Q: What does HSE06 hybrid DFT give for F$_{6}$MgSrZn [P312] (remark: doubtful: it includes the strain energy of another functional's geometry)?
A: The mixing enthalpy with respect to P$\bar{3}$1m SrZn$_{2}$F$_{6}$ and P$\bar{3}$1m SrMg$_{2}$F$_{6}$ is 0.509 meV per atom.